TiHfZr2O8 in P1, triclinic, ε_biax = +1% in the (100) plane; LDA; electron band mass: 2.23 m₀
AlInZnO4 in Imma, orthorhombic; r2SCAN; electron band mass: 0.28 m₀
InGaAlN3 in P3m1, +0.75% biaxial strain in the (0001) plane; r2SCAN; electron band mass: 0.18 m₀
Mo3WS8 in Pmm2, orthorhombic; LDA (remark: doubtful); electron band mass: 0.72 m₀